Calculated properties

crystal, space group, system, theory, result
Ge4SSe2Te, Pm, -, PBE0@PBE, calculated band gap 1.77 eV
Ga4P3As, Pm, -, DFT (r2SCAN), polycrystalline shear wave velocity 3.513 km/s; Θ_D (elastic) 421.2 K
B5AlN6, P3m1, -, HSE06+D3(BJ)-ATM, calculated band gap 4.53 eV
HfVO4, Pc, +2% (001) biaxial strain, PET-OMat-S (machine-learned potential), mean atomic volume 11.2 A^3/atom